Simulation summary

TaSe2, Cl substituting for Se in a sheet, 12.5% Cl by DFT (r2SCAN) => density of electronic states g(E) within roughly 0.4 eV on either side of the Fermi level 0.425 states/eV per atom
orthorhombic titanium dioxide [Pnma, no. 62], (010) facet, t_film = 3.8 Å by SevenNet-l3i5 (machine-learned potential) => surface energy σ 0.33 J m-2; vs experiment: TiO2 (rutile, P42/mnm): mean surface energy = 2.2 J/m² (calorimetry)